## Zr(CH3CH(CH2)CH3)F3 adsorbed on Al-terminated D023-ZrAl3(110)
r2SCAN+rVV10//rev-vdW-DF2 results
remark: the same calculation in rev-vdW-DF2 missed its lab check
formation energy (against Zr(s), CH4(g), HF(g) and H2(g)): -4.76 eV

## BOC(CH3)(CHC(CH3)(O))/Rh(100)
rev-vdW-DF2 results
remark: this method missed its lab check
formation energy (against BH3(g), H2O(g), CH4(g) and H2(g)): 1.19 eV

## O-site Cl dopant in amorphous InGaZnO (In/Ga/Zn = 3/1/1), on O site, pre-defect bond distances to Ga/In/In = 1.83/2.07/2.20 Å, EC − EF = 0, w.r.t. ½Cl2 and ½O2
HISS results
remark: a learned potential made the glass; not checked against measurements; one site in one model; includes a lasting rearrangement of the glass
formation energy (charge +1): 0.84 eV

## interstitial H atom near the interface of a Si3N4 layer on Si(001), a-Si3N4 at 0.4 Å from interface 1, q = +1 with 1 bonded N, q = -1 with 1 bonded Si, Fermi level at EV(Si), against gas-phase H2 molecules
HSE06 hybrid DFT results
remark: one site in one model; its rebonding leaves an atom further out short of a bond; not checked against measurements
formation energy (charge 0): 1.34 eV

## adsorbed SiH3SiHSiH3 on CoSi(100) (mixed Co/Si termination, PF3 precoverage 4.3 nm⁻²), 1.17 nm² of surface per periodic cell
optB88-vdW//rev-vdW-DF2 results
remark: the same calculation in rev-vdW-DF2 missed its lab check on clean surfaces; an adsorbate has partly split
formation energy (against SiH4(g) and H2(g)): -0.45 eV
change in adsorption energy from the clean surface (positive if weaker): 2.62 eV

## SiH2I adsorbate on the Si-terminated (011) surface of PtSi (axis setting b < a < c) precovered with 15.8 Si atoms per nm², 1.58 nm² of surface per periodic cell
RPBE//rev-vdW-DF2 results
remark: the same calculation in rev-vdW-DF2 missed its lab check on clean surfaces; the surface itself rearranges; the layer rearranges into a lower form than its reference; the search may have missed a lower arrangement of the layer
formation energy (against SiH4(g), HI(g) and H2(g)): -1.09 eV
change in adsorption energy from the clean surface (positive if weaker): 0.14 eV

## CH2NH2* on Al/Cu-terminated η2-CuAl(001), Miller indices in the b < c < a setting
optB88-vdW//rev-vdW-DF2 results
remark: the same calculation in rev-vdW-DF2 missed its lab check
formation energy (against CH4(g), NH3(g) and H2(g)): -0.29 eV

## interstitial carbon near the 4H-SiC(0001)/Al2O3 interface, 1.1 Å into the amorphous Al2O3 from interface 1, the Si face, (0001), of 4H-SiC against Al2O3, bonded to 1 Al + 2 O at charge +2, bonded to 3 Al + 1 O at charge -2, Fermi level at the VBM of 4H-SiC, against graphite
r2SCAN meta-GGA results
remark: one site in one model; includes a wider rearrangement of the stack; the defect moves or rebonds away from this site; not converged with the cell's size; its depth differs with its charge; not checked against measurements
formation energy (charge -2): 8.00 eV

## interstitial fluorine in amorphous gallium zinc oxide (Ga:Zn = 1:1), site where it relaxes to a fluoride ion in the -1 charge state, d(F–Zn) = 2.07, 2.11, 2.27 Å, EF = EC, μ_F = ½E(F2)
HSE06 (relaxed in HSE06) results
remark: a learned potential made the glass; not checked against measurements; one site in one model
formation energy (charge -1): -3.54 eV

## TaCl adsorbed on the Al-terminated Al3Ta(110) surface precovered with 17.2 Al atoms/nm², 1.4 nm² of surface per periodic cell
RPBE//rev-vdW-DF2 results
remark: the same calculation in rev-vdW-DF2 missed its lab check on clean surfaces; the surface itself rearranges
formation energy (against Ta(s), HCl(g) and H2(g)): -0.40 eV
change in adsorption energy from the clean surface (positive if weaker): -0.18 eV

## PH2 adsorbed on Mo/Si-terminated tetragonal MoSi2(110)
rev-vdW-DF2 results
remark: this method missed its lab check
formation energy (against PH3(g) and H2(g)): -1.20 eV

## atomic Ru adsorbed on Ru/Si-terminated CsCl-type RuSi(110) precovered with 14.4 Ru per nm², 0.97 nm² cell
rev-vdW-DF2 results
remark: this method missed its lab check on clean surfaces; the surface itself rearranges; the program warned about an electronic state
formation energy (against Ru(s)): -0.20 eV
change in adsorption energy from the clean surface (positive if weaker): -2.06 eV